[DFT-r2SCAN] (112̄0)-oriented Ag₂In surface (R3m, No. 160), t_film = 6.1 Å (remark: doubtful): DOS within ~0.2 eV of EF = 0.392 states/eV per atom
[DFT-PBEsol] (1 1 0)-oriented FeCoNiAl surface (P4mm, No. 99), t_film = 6.1 Å: DOS within ~0.2 eV of EF = 0.516 states/eV per atom, spin polarization near the Fermi level = -26.90 %, largest atomic spin magnetic moment = 2.825 μB